rhombohedral SrCo2(AsO4)2 in R-3
functional: r2SCAN+U shifted to the HSE06 gap
photon energy at which the direct absorption coefficient reaches 1 μm⁻¹: 4.18 eV
calculated energy difference ΔE (absorption onset minus band gap): 0.43 eV
photon energy at which the direct absorption coefficient reaches 10 μm⁻¹: 5.46 eV
linear absorption coefficient (direct transitions, 589 nm): 0.00 per μm
ideal solar cell efficiency for a 0.5 μm thick absorber with direct absorption only: 0.0 %

orthorhombic K2ZnSiSe4 in Fddd
functional: r2SCAN+rVV10 shifted to the HSE06 gap
photon energy at which the direct absorption coefficient reaches 1 μm⁻¹: 3.87 eV
calculated energy difference ΔE (absorption onset minus band gap): 0.29 eV
photon energy at which the direct absorption coefficient reaches 10 μm⁻¹: 4.13 eV
linear absorption coefficient (direct transitions, 589 nm): 0.00 per μm
ideal solar cell efficiency for a 0.5 μm thick absorber with direct absorption only: 0.2 %

monoclinic FeSe2O5 in C2/c
functional: r2SCAN+U shifted to the HSE06 gap
photon energy at which the direct absorption coefficient reaches 1 μm⁻¹: 2.85 eV
calculated energy difference ΔE (absorption onset minus band gap): 0.12 eV
photon energy at which the direct absorption coefficient reaches 10 μm⁻¹: 4.33 eV
linear absorption coefficient (direct transitions, 589 nm): 0.00 per μm
ideal solar cell efficiency for a 0.5 μm thick absorber with direct absorption only: 4.6 %

tetragonal Cs2UOI5 in I4mm
functional: r2SCAN+U shifted to the HSE06 gap
photon energy at which the direct absorption coefficient reaches 1 μm⁻¹: 2.84 eV
calculated energy difference ΔE (absorption onset minus band gap): 0.08 eV
photon energy at which the direct absorption coefficient reaches 10 μm⁻¹: 3.60 eV
linear absorption coefficient (direct transitions, 589 nm): 0.00 per μm
ideal solar cell efficiency for a 0.5 μm thick absorber with direct absorption only: 6.5 %